First-principles data

Formula, Space group, Case, Method, Remark, Result
CuAl2Se3I, Cm, -, HSE06 hybrid DFT, -, theoretical max. energy gap near EF 2.386 eV; theoretical gap between the highest occupied and lowest unoccupied levels 2.386 eV
HfSn4S9Se, -, 2D form, DFT (PBEsol), -, VBM depth below vacuum 6.1 eV
In6P2As3Sb, P1, "neutral missing P atom (site 2 of 2), pure-element reservoirs, 24-atom supercell", PET-OMat-S (machine-learned potential), -, formation enthalpy 2.0 eV
hexagonal delafossite ScCuO2, -, "substitutional Mn impurity at the Sc site, 1/8 substitution", HSE06 hybrid DFT, doubtful: it includes the strain energy of another functional's geometry, energy of substitution 5.2 eV
CsSnF2Br, Cm, "neutral missing F atom, 35-atom supercell", B3PW91, doubtful, theoretical max. energy gap near EF 2.116 eV
Ba2CuGa3Ge4, P-4m2, "neutral antisite Ge on the Ga sublattice (5-fold site), 30-atom supercell", HSE12s, -, DOS near EF (about ±0.4 eV) 0.267 states/eV per atom
TiAuIn2, P4/mmm, -, r2SCAN meta-GGA, -, DOS near EF (about ±0.4 eV) 0.523 states/eV per atom
DyAgAu4, I-4m2, -, DFT (PBEsol), -, theoretical E_gap 0.0 eV